Computed values

Task: estimate the DFT (PBEsol) result for Si4GeC3 [P-43m].
Answer: volume 13 Å³/atom

Task: estimate the SevenNet-l3i5 (machine-learned potential) result for ZrSn2SiO8 [Cm].
Answer: volume 27 Å³/atom

Q: What does DFT (r2SCAN) give for BAlSb2 [R3m]?
A: The volume is 24 Å³/atom.

Q: What does DFT (r2SCAN) give for Hf5TiMo2N4 [C2]?
A: The volume is 14 Å³/atom.